First-principles data

[r2SCAN+rVV10] Ru (0001), bare, reaction Ti(NMe2)4 → C8H23N4Ti* + H* (by C-H scission; Ti(NMe2)4 = tetrakis(dimethylamido)titanium) at a full inhibitor layer of aniline (bound by aniline → C6H6N* + ½ H2; 1.9 per nm²), 1.57 nm² cell: d(C–H) of the reacting pair at the TS = 1.59 Å, d(H–Ru) of the reacting pair at the TS = 1.68 Å, d(C–Ru) of the reacting pair at the TS = 2.43 Å
[r2SCAN+rVV10] W (110), bare, reaction Hf(NMe2)4 → C8H23HfN4* + H* (by C-H scission; Hf(NMe2)4 = tetrakis(dimethylamido)hafnium) at a full inhibitor layer of methoxytrimethylsilane (bound by SiMe3(OMe) → SiC4H11O* + ½ H2; 2.7 per nm²), 1.48 nm² cell (remark: an unconfirmed saddle): d(C–H) of the reacting pair at the TS = 1.69 Å, d(H–W) of the reacting pair at the TS = 1.97 Å, d(C–W) of the reacting pair at the TS = 3.17 Å
[r2SCAN+rVV10] Cu (111), bare, reaction Ru(EtCp)2 → C14H17Ru* + H* (by C-H scission; Ru(EtCp)2 = bis(ethylcyclopentadienyl)ruthenium) at a full inhibitor layer of HCOOH (bound by HCOOH → CHO2* + ½ H2; 6.7 per nm²), less one molecule per cell,, 1.48 nm² cell (remark: an unconfirmed saddle): d(C–H) of the reacting pair at the TS = 1.88 Å, d(H–Cu) of the reacting pair at the TS = 1.53 Å, d(C–Cu) of the reacting pair at the TS = 2.10 Å